2H-molybdenum disulfide in P63/mmc, no. 194, P_i by HSE06 (remark: a lower state may be missing; this method missed its lab check on levels) => classical NMP barrier (e⁻ capture, initial charge state 0) 3.34 eV